Calculated properties

formula  system  functional  remark  segregation energy from an interstitial site in bulk CoSi (negative if bound) (most stable site) [eV]
interstitial F at the coincidence interface of B20 CoSi(001) with two sheets of graphene  one solute atom per 0.77 nm², matched at 4:15 surface cells, rotated by 15°, graphene strained by 0.8% and -3%  r2SCAN+rVV10  not checked against measurements; an idealized interface, with no sites tried inside the graphene; r2SCAN probably overstates its magnetism; may not be fully relaxed; the host has moments that may be an artifact; the interface was relaxed in a higher electronic state  -5.83